DD-r2SCAN run on α-quartz SiO2 (P3221), point defect C_i, net spin moment: 1 μB for charge -1, 0 μB for charge -2 (remark: such values missed their lab check) finished: emission width at 0 K (hole capture at charge -2) = 0.73 eV
HSE06 run on O interstitial defect in amorphous InGaZnO4, peroxide site, bond lengths at q = 0: O–In 2.16 and 2.40 Å on one end, O–Ga 1.86 Å and O–In 2.24 Å on the other (remark: a learned potential made the glass; not checked against measurements, and a related check on crystals missed; a single hole may be bound too weakly; one site in one model) finished: effective correlation energy U = -0.62 eV